Simulation summary

MgAl2GeN4 in I-42m (element: Mg) was studied in an NMR calculation (GIPAW in PBEsol), where its largest magnetic shielding span of magnesium-25 equals 7.6 ppm.